DFT results

Compound  Space group  System  Theory  Largest lasting moment of a d shell in the paramagnet [μB]  Largest instantaneous moment of a d shell [μB]
FeCoAl2  P4/mmm  Hg_Al center, 25% Hg-doped, under +2.25% (001) epitaxial strain  PBEsol+DMFT  0.969  1.889